CuGeO3, substitutional Li on the Cu site in a sheet, 1 in 6
functional: HSE06 hybrid DFT
remark: doubtful
CBM depth below vacuum: 7.29 eV

hexagonal GaAl2C (P6_3/mmc, No. 194), substitutional Sn on the Al site, 1 in 36
functional: r2SCAN meta-GGA
a-axis lattice constant: 3.064 angstrom
c lattice constant: 13.24 angstrom
doped-site bond distance d_avg, averaged over the 3 nearest neighbours: 2.287 angstrom
relative change in volume per atom: 0.828 %

Au3Sb2 (Ibam)
functional: r2SCAN meta-GGA
DOS near E_F (about ±0.4 eV): 0.401 states/eV per atom

cubic TiMoCoAl (F-43m, No. 216), substitutional W on the Mo site, 1 in 8
functional: DFT (PBEsol)
substitutional energy: 0.23 eV

orthorhombic SrPb4Se5 (Immm, No. 71), (010) surface plane, 9.2 Å film
functional: PET-OMAD-S (machine-learned potential)
surface energy per unit area: 0.30 J/m^2

Mn2TiSe4 (Cm), (010) surface, 8.7 Å film
functional: r2SCAN+rVV10
calculated bandgap energy: 0.00 eV

monoclinic GeSiC (Cm, No. 8), neutral C vacancy (site 1 of 2), 36-atom cell
functional: HSE06 hybrid DFT
DOS near E_F (about ±0.4 eV): 0.103 states/eV per atom

pyrite-type ZnO2, (110) surface plane, 8.6 Å film
functional: r2SCAN meta-GGA
VBM depth below vacuum: 5.69 eV

Ga3AlP2Sb2 (P3m1)
functional: DFT (PBEsol)
mean atomic volume: 24.3 Å³/atom

rhombohedral RhSb3S8 (R-3m, No. 166)
functional: HSEsol
calculated bandgap energy: 0.00 eV

Nb4ZnSnC2 (P-6m2), neutral C vacancy, 32-atom cell, from the pure elements
functional: DFT (PBEsol)
defect formation energy: 2.74 eV

hexagonal CrRh5 (P-62m, No. 189), (10-10) surface plane, 8.0 Å film
functional: optB88-vdW
calculated bandgap energy: 0.00 eV

RbBaHgBi (F-43m)
functional: MACE-MPA-0+D3(BJ) (machine-learned potential)
wavenumber of the lowest-lying optical phonon at the Brillouin zone centre (negative if imaginary): 36.43 cm-1

orthorhombic SrV3O7 (Pmmn, No. 59)
functional: r2SCAN+rVV10
remark: doubtful: it relaxed to a cell whose proportions differ from the given one's by over 8%
maximum atom-resolved spin moment: 0.779 μ_B

Ca5Si2Bi (Fmmm), neutral Ca interstitial, 32-atom cell
functional: HSE06 hybrid DFT
remark: doubtful: the average over energy may be far from the value at the Fermi level itself, and can even change the other way
DOS near E_F (about ±0.4 eV): 0.278 states/eV per atom

monoclinic Pt7PdGe2Si6 (Pm, No. 6), neutral Pt interstitial, 32-atom cell, from the pure elements
functional: AM05
remark: doubtful: it includes the strain energy of another functional's geometry
defect formation energy: 1.21 eV

orthorhombic FeAsO4 (Pmn2_1, No. 31)
functional: PBEsol+DMFT
remark: not the ground state
max. long-lived d moment (PM state): 4.723 μ_B
largest instantaneous d-shell magnetic moment: 4.749 μ_B

AgAs2 (P21/c), (001) surface, 15.4 Å film
functional: sX-LDA
calculated smallest valence-to-conduction band gap at the same k-point: 0.620 eV

B-V2O5 (C2/c), C substituting for O (site 1 of 3), 10% C
functional: PBEsol+SOC
total magnetic moment per cell: 1.925 μ_B
maximum atom-resolved spin moment: 0.583 μ_B
maximum on-site orbital magnetic moment (absolute value): 0.002 μ_B

rhombohedral Mn3Co2Te6 (R-3, No. 148)
functional: HSE06 hybrid DFT
remark: doubtful
E_f: -0.46 eV/atom

trigonal SrAlSi2 (P-3m1, No. 164), substitutional Sn on the Al site, 5.56% Sn
functional: HSE06 hybrid DFT
DOS near E_F (about ±0.4 eV): 0.122 states/eV per atom

rhombohedral Te4O9 (R-3, No. 148), substitutional Pd on the Te site (6-fold site), 1 in 8
functional: r2SCAN+rVV10
a-axis lattice constant: 9.306 angstrom
c lattice constant: 14.06 angstrom
doped-site bond distance d_avg, averaged over the 6 nearest neighbours: 1.977 angstrom
relative change in volume per atom: -2.707 %

trigonal HfZrTi4N6 (P3m1, No. 156), substitutional F on the N site (site 2 of 6), 1 in 24
functional: SevenNet-0 (machine-learned potential)
substitutional energy: 0.26 eV

HgGeS (P3m1), (11-20) surface, 8.9 Å film
functional: HSE06 hybrid DFT
VBM depth below vacuum: 5.33 eV

tetragonal Sc5Ni4Zn (P4/mmm, No. 123), (110) surface plane, 8.9 Å film
functional: r2SCAN meta-GGA
surface energy per unit area: 1.40 J/m^2

tetragonal AuCu5Ga2 (I4/mmm, No. 139), neutral antisite Cu on the Ga sublattice, 32-atom cell
functional: DFT (PBEsol)
DOS near E_F (about ±0.4 eV): 0.308 states/eV per atom

monoclinic Rb2Li2ZrTe4 (C2, No. 5)
functional: HSE06 hybrid DFT
a-axis lattice constant: 6.685 angstrom
length of lattice vector b: 14.79 angstrom
c lattice constant: 6.665 angstrom

tetragonal MgY3Pd4 (P4/mmm, No. 123), neutral antisite Y on the Mg sublattice, 32-atom cell, from the pure elements
functional: PET-MAD-S 1.6 (machine-learned potential)
defect formation energy: -0.58 eV

orthorhombic HfNbTi2O8 (Immm, No. 71), neutral antisite Hf on the Ti sublattice, 36-atom cell, from the pure elements
functional: r2SCAN meta-GGA
remark: doubtful
defect formation energy: -1.14 eV

tetragonal CaNiRuGe2 (I-4m2, No. 119), neutral interstitial N atom, 25-atom cell
functional: DFT-LDA
DOS near E_F (about ±0.4 eV): 0.452 states/eV per atom

monoclinic Mg2Cd2SeTe3 (C2, No. 5)
functional: r2SCAN meta-GGA
a-axis lattice constant: 9.040 angstrom
length of lattice vector b: 12.79 angstrom
c lattice constant: 9.035 angstrom

rhombohedral Ta4Co7Ag (R-3m, No. 166), neutral Co vacancy (next to 6 Co), 36-atom cell
functional: r2SCAN+rVV10
DOS near E_F (about ±0.4 eV): 1.019 states/eV per atom
electron spin polarization in an energy window around E_F: -1.29 %
total magnetic moment per cell: 36.46 μ_B
maximum atom-resolved spin moment: 1.766 μ_B